Computed values

## triclinic NiZnP$_2$O$_7$ (P$\bar{1}$, #2)
r²SCAN+U results
volume: 10.9 Å³ per atom

## cubic TbH$_3$
r²SCAN results
volume: 8.7 Å³ per atom

## FePd4In (C2/m)
r²SCAN results
volume: 15.3 Å³ per atom

## BaPd6In12 (R-3m)
r²SCAN results
volume: 22.4 Å³ per atom

## orthorhombic AuMgFrS$_2$ (Cmme, #67)
r²SCAN+rVV10 results
volume: 27.2 Å³ per atom

## orthorhombic Lu$_2$S$_3$ (Pnma, #62)
r²SCAN results
volume: 20.3 Å³ per atom

## orthorhombic Zn$_7$Cu$_5$Mg (Imm2, #44)
r²SCAN results
volume: 13.6 Å³ per atom

## triclinic C$_{16}$H$_8$N$_4$O$_4$ (P$\bar{1}$, #2)
r²SCAN+rVV10 results
volume: 9.5 Å³ per atom